Calculated properties

formula & space group & system & theory & remark & formation energy per atom [eV/atom] \\
\hline
ZrTi2PdSi4 & Pm & - & r2SCAN meta-GGA & - & -0.61 \\
Zr4Co & Ibam & - & HSE06 hybrid DFT & doubtful: it includes the strain energy of another functional's geometry & 0.03 \\
IrPd2Sn4 & R-3m & - & r2SCAN meta-GGA & - & -0.35 \\
BaMoW2Se3 & P21/m & - & DFT (PBEsol) & - & -0.71 \\
CaLa2ThN4 & I4/mmm & - & DFT (PBEsol) & - & -1.43 \\
Cd2Zn4S2Te3Se & C2 & - & optPBE-vdW & doubtful: it includes the strain energy of another functional's geometry & -0.43 \\
Sr2HgP2 & Cmc21 & - & BEEF-vdW & - & -0.81 \\
Mg2SnSiAs4 & I-4 & - & PET-OMAD-S (machine-learned potential) & - & -0.27 \\
Ti4C2SSe & P-6m2 & - & BEEF-vdW & doubtful: it includes the strain energy of another functional's geometry & -1.17 \\
CuCd2InS4 & I-42m & - & DFT (PBEsol) & - & -0.57 \\
Rb2TiBrCl5 & I4mm & - & r2SCAN meta-GGA & - & -2.06 \\
CaGa3Al & I4mm & - & r2SCAN meta-GGA & - & -0.37 \\
Cu2Pd3O8 & Imm2 & - & HSE06 hybrid DFT & - & -0.14 \\
In4GaN5 & I4/m & - & PET-MAD-S 1.6 (machine-learned potential) & - & 0.03 \\
Y2AlCo3 & R-3m & - & MACE-MPA-0 (machine-learned potential) & - & -0.28 \\
LiTlZnSe2 & C2/m & - & MACE-MPA-0 (machine-learned potential) & - & -0.76 \\
Sr2Pd2Ga & Fdd2 & - & SG4 & doubtful: it includes the strain energy of another functional's geometry & -0.62 \\
Hf2VN3 & P-3m1 & - & HSE06 hybrid DFT & doubtful: it includes the strain energy of another functional's geometry & -1.48 \\
HfZrV2S8 & C2/m & sheet, 1 layer & r2SCAN+D3(BJ) & - & -1.33 \\
Zr2TiS6 & C2/m & 2D sheet, 1 layer & DFT-LDA & doubtful: it includes the strain energy of another functional's geometry & -1.55 \\
Pd2AgSn2 & P-3m1 & - & r2SCAN meta-GGA & - & -0.36 \\
V8Ir & I4/mmm & - & DFT (PBEsol) & - & -0.23 \\
Ti4Nb3WCu4 & I4mm & - & DFT-LDA & doubtful: it includes the strain energy of another functional's geometry & -0.08 \\
ScAgSnS4 & Imma & - & DFT (PBEsol) & - & -0.93 \\
Y3AsS2 & P-3m1 & - & SOGGA & doubtful: it includes the strain energy of another functional's geometry & -1.94 \\
La6SbTe3S2 & C2/m & - & DFT (PBEsol) & - & -1.75 \\
Ti5Ru4Rh & P4/mmm & - & PET-OMAD-S (machine-learned potential) & - & -0.75 \\
HfZrGe2 & Pmc21 & - & TM & doubtful: it includes the strain energy of another functional's geometry & -0.88 \\
Al4In2PSb5 & Aem2 & - & r2SCAN meta-GGA & - & -0.28 \\
Sn2GeSe4 & C2/m & - & r2SCAN meta-GGA & - & -0.29 \\
CdHg3S2Se2 & Amm2 & - & r2SCAN meta-GGA & - & -0.35 \\
TiTaW2 & Imm2 & - & WC & doubtful: it includes the strain energy of another functional's geometry & -0.07 \\